First-principles data

Compound; Symmetry; Case; Functional; Electron work function [eV]
LaPt2ZnSi; P4/nmm; (100) surface, 4.2 Å film; r2SCAN; 3.60
Pd-Cu compound Pd2Cu; No. 139; (101) facet, 13.2-Å-thick slab; HSE06; 4.83
Ni-Au-Cu compound Ni2AuCu8; -; (001)-oriented slab, about 11 Å thick, orientation given in the ordered crystal's axes, with platinum in place of the outermost copper; BLYP; 4.70
Ti-Al compound TiAl8; No. 139; (001) facet, 7.8-Å-thick slab; PBEsol; 4.32
LaCu2GaGe; P4/nmm; (100) surface, 4.2 Å film; LDA; 4.08
calcium rhodium boride (Ca2Rh6B); No. 225; (111) facet, 14.0-Å-thick slab; HSE06; 3.82
Mg-Sc-Pd-Au compound Mg3Sc3Pd2Au; -; (10-10)-oriented slab, about 12 Å thick, orientation given in the ordered crystal's axes, with cadmium in place of the outermost magnesium; r2SCAN; 3.68
Ni-In compound Ni3In4; No. 12; (001) facet, 9.8-Å-thick slab; r2SCAN; 4.23